Li2SrPbSb2 (space group P-3m1) by r²SCAN+rVV10 => band centre from the valence band top (filled shells, Sb 5p) -1.58 eV
Sn4SeBr6 (space group Cm) by r²SCAN+rVV10 => band centre from the valence band top (filled shells, Br 4p) -2.51 eV
Ag2GeS3 (space group #14) by DFT (r2SCAN) => band centre from the valence band top (filled shells, S 3p) -3.06 eV
Br2H2Th (space group #166) by r²SCAN+rVV10 => band centre from the valence band top (filled shells, Br 4p) -1.57 eV
LuHCl2 (space group P63/mmc) by r²SCAN+rVV10 => band centre from the valence band top (filled shells, Cl 3p) -2.71 eV
barium silver hafnium sulfide BaAg2HfS4 (space group #23) by r²SCAN+rVV10 => band centre from the valence band top (filled shells, S 3p) -3.54 eV
KLiThS3 (space group Cmcm) by r²SCAN+rVV10 => band centre from the valence band top (filled shells, S 3p) -1.18 eV
Br2Cl4Cs2Ge (space group #139) by r²SCAN+rVV10 => band centre from the valence band top (filled shells, Br 4p) -1.09 eV, electrons per atom (filled shells, Cl 3p) 5.5, band centre from the valence band top (filled shells, Cl 3p) -1.77 eV
CsCdPuS3 (space group Cmcm) by r²SCAN+rVV10 => band centre from the valence band top (filled shells, Pu 5f) -0.74 eV, electrons per atom (filled shells, S 3p) 4.8, band centre from the valence band top (filled shells, S 3p) -2.96 eV
cerium iron iodide CeFeI6 (space group #162) by r²SCAN+U+rVV10 => band centre from the valence band top (filled shells, I 5p) -1.59 eV
potassium lithium cerium selenide KLiCeSe3 (space group #11) by r²SCAN+rVV10 => band centre from the valence band top (filled shells, Se 4p) -1.20 eV
KGdGeS4 (space group P21) by r²SCAN+rVV10 => band centre from the valence band top (filled shells, Ge 4s) -9.80 eV, electrons per atom (filled shells, Ge 4p) 2.2, electrons per atom (filled shells, S 3p) 4.7, band centre from the valence band top (filled shells, S 3p) -1.80 eV
thallium molybdenum bromide Tl2MoBr6 (space group #87) by r²SCAN+U+rVV10 => band centre from the valence band top (filled shells, Br 4p) -1.92 eV
BrCdCl4Ga (space group #12) by r²SCAN+rVV10 => band centre from the valence band top (filled shells, Br 4p) -1.31 eV, electrons per atom (filled shells, Cl 3p) 5.4, band centre from the valence band top (filled shells, Cl 3p) -1.89 eV
Rb2Ce2Se5 (space group Cmce) by r²SCAN+rVV10 => band centre from the valence band top (filled shells, Se 4p) -1.86 eV
cesium sodium uranium chloride Cs3Na2UCl9 (space group #164) by r²SCAN+U => band centre from the valence band top (filled shells, Cl 3p) -1.85 eV
cesium sodium uranium selenide Cs2Na2USe4 (space group #12) by r²SCAN+rVV10 => band centre from the valence band top (filled shells, Se 4p) -1.82 eV
barium chromium tantalum sulfide Ba2CrTaS6 (space group #225) by DFT (r2SCAN) => band centre from the valence band top (filled shells, S 3p) -2.68 eV
cesium sodium gallium phosphide Cs2NaGaP2 (space group #72) by r²SCAN+rVV10 => band centre from the valence band top (filled shells, P 3p) -1.34 eV
S2TeY2 (space group #164) by r²SCAN+rVV10 => band centre from the valence band top (filled shells, S 3p) -2.71 eV
GdIPo (space group #59) by r²SCAN+rVV10 => band centre from the valence band top (filled shells, I 5p) -2.48 eV
rubidium mercury protactinium chloride RbHgPaCl6 (space group #163) by r²SCAN+rVV10 => band centre from the valence band top (filled shells, Pa 5f) -2.92 eV, electrons per atom (filled shells, Cl 3p) 5.3, band centre from the valence band top (filled shells, Cl 3p) -3.17 eV
CrK2P2S7 (space group #12) by r²SCAN+rVV10 => band centre from the valence band top (filled shells, S 3p) -2.51 eV
Br2IPb (space group #12) by r²SCAN+rVV10 => band centre from the valence band top (filled shells, Br 4p) -1.99 eV